Simulation summary

Within RPBE on rescaled r2SCAN geometries, a free-standing 0.58 nm diameter [100] nanowire of orthorhombic TiSi2 (titanium disilicide) (Fddd) (a < b < c setting, 9 atoms per wire unit cell, composition Ti3Si6) (remark: this method missed its lab check on elements' work functions; partly reconstructed from the ideal cut; counted from a Fermi level inside its gap) is found to have a WF of 3.88 eV.
the gas-phase reaction W(OEt)6 → W(OH)(OEt)5 + C2H4 was studied in ωB97M(2)//PBE0-D3(BJ) (remark: not checked against measurements), where its reaction enthalpy at 298 K equals 71.8 kJ mol⁻¹.
on Ru(10-15), the step Ru(cyclo-CH2CHCHCHCHCH)(C6H6)(a) → Ru(C6H6)(a) + cyclo-CH2CHCHCHCHCH(a) was studied in r2SCAN+rVV10//rev-vdW-DF2 (remark: this method puts whole depositions too far uphill), where its reaction energy at infinite separation of the adsorbed species equals -0.52 eV.
hexagonal KSn2 (P6_3/mmc) was studied in DFT (r2SCAN), where its cell parameter a equals 6.426 Å and its c-axis length equals 10.446 Å.
hexagonal ZnO (P63mc) with Cd substituting for 2.78% of the Zn atoms (1.2×10²¹ cm⁻³) (periodically repeated neutral dopants, lattice constants fixed at the undoped r2SCAN values, no SOC) was studied in TASK on r2SCAN geometries (remark: not checked against measurements), where its doped-to-undoped conduction band velocity ratio at the filling level for one electron per dopant, corrected for supercell band folding equals 0.99, its unfolded CB spectral weight at EF assuming 1 e⁻ per dopant equals 98 %, its Cd contribution to the conduction band at the energy reached by filling it with one electron per dopant equals 3.8 % and its projected weight of the undoped conduction band on the atom to be replaced, at the level one electron per dopant would reach equals 1.2 %.
Within LAK ΔSCF on r2SCAN geometries, a Zn atom (neighbours O at 1.94, 1.96, 1.99 and 2.12 Å; nearest metal Zn at 3.07 Å; 2.71 Å from the defect) at interstitial H (charge +1; as a hydroxyl; nearest metals In at 2.6 Å, Zn at 2.7 Å, Zn at 2.7 Å, Zn at 2.7 Å and Ga at 3.3 Å) in amorphous InGaZnO4 of low density (5.24 g/cm³) (remark: not checked against measurements; a learned potential made the glass; without the cell's charged background, about 0.2 eV higher per unit of positive charge) is found to have a Zn 2p chemical shift in binding energy, referenced to the average of all Zn sites in the defect-free film of 0.18 eV.
The reaction N-H* + HfCl4 → N-HfCl3* + HCl on NH-terminated TiN(111) (a full NH monolayer on the sites of the next N layer) (surface cell area 0.93 nm²) was studied in r2SCAN+rVV10, where its length of the new Hf-N bond in the product equals 2.11 Å.
the gas-phase reaction ZnClI → ZnI + Cl was studied in ωB97M-V//PBE0-D3(BJ), where its bond dissociation enthalpy (BDE) at 298 K equals 423.6 kJ mol⁻¹, its Gibbs free energy of reaction at 298 K and 1 bar equals 384 kJ mol⁻¹, its Gibbs free energy of reaction at 500 K and 1 bar equals 357 kJ mol⁻¹ and its Gibbs free energy of reaction at 700 K and 1 bar equals 329 kJ mol⁻¹.
Within LAK + Boltzmann transport with a constant mean free path, Laves phase CsBi2 (Fd-3m) (r2SCAN structure) (remark: the same calculation in r2SCAN missed its lab check; without dispersion, so weakly bound layers or chains may lie too far apart) is found to have a 295 K ordinary Hall coeff. (low field, − for electrons, + for holes) of -0.442 ×10⁻¹⁰ m³/C.
wurtzite GaN co-doped with Zn (16.7% of cation sites) and Ti (16.7% of cation sites) (fully relaxed, single Ga32Zn8Ti8N48 SQS) was studied in r2SCAN+rVV10 (remark: not checked against measurements), where its basal-plane static dielectric constant at fixed strain equals 11.36 and its static k value along c at fixed strain equals 13.14.
The step along [1-10] on the (110) surface of WSi2 (tungsten silicide) (C11b structure, unreconstructed, one layer high, from the vicinal (1 1 -1) surface with terraces 7.8 Å wide, lowest-energy edge termination in PBEsol at midway chemical potentials, whose least coordinated atom is Si with 5 neighbours, with 1 more Si atom per period than the crystal and its terraces would have, for the Si atom with 9 neighbours within 3.13 Å) was studied in DFT (PBEsol), where its atomic shift from the bulk-truncated position perpendicular to the vicinal plane (positive toward the vacuum) equals 0.22 Å and its average relative bond-length change Δd/d_bulk equals 1.3 %.
A sulfur–nitrogen defect pair (SC–NC) in 4H-carborundum (4H polytype, charge +1, Cs symmetry, local vibrational mode: the highest of 2, in a phonon gap) was studied in PBEsol at r2SCAN's lattice (remark: its lab check passed, but had no case like this), where its ω_harm (96-site cell, 1 k-point) equals 665 cm⁻¹.
H-capped Si0.5Ge0.5(100)-(2×1) (one H per dimer atom) after uptake of 4.9 HCl per nm² (1.23 nm² supercell) was studied in HSE06//r2SCAN+rVV10 (remark: a rebuilt layer, which a real surface needn't reach; one random arrangement of the alloy; r2SCAN+rVV10 missed its lab check on level shifts), where its energy of the slab's highest occupied electronic state, with the vacuum level at zero equals -5.91 eV and its vacuum-aligned CBM energy of the slab equals -3.88 eV.
Within r2SCAN-D4//ωB97X-D3(BJ), the dissociative (e,2e) reaction of gas-phase SiCl3(OSiH3) leading to neutral SiCl3 and structurally rearranged SiH3O⁺ (remark: not checked against measurements) is found to have a thermochemical threshold Eth(0 K) of 11.82 eV.
Within RPBE on r2SCAN+rVV10 geometries, one Fe adatom on freestanding monolayer h-BN with a ring vacancy of six atoms whose 6 edge atoms each bear one H (remark: the same calculation in r2SCAN+rVV10 missed its lab check; a lower path may be missing) is found to have a transition-state energy relative to the isolated atom, for passage through the sheet of 0.49 eV and a relative energy of the pass-through transition state (zero: adatom on pristine sheet) of 0.34 eV.
Within scalar-relativistic MP2, an isolated pair of neutral S and Ir atoms (lowest electronic state found, relative to the separate atoms) (remark: not checked against measurements; lacks spin-orbit coupling, which matters here) is found to have an interatomic potential energy U(r) at r = 1.6 Å of 0.342 eV, an interatomic potential energy U(r) at r = 1.8 Å of -3.409 eV and an interatomic potential energy U(r) at r = 2 Å of -4.517 eV.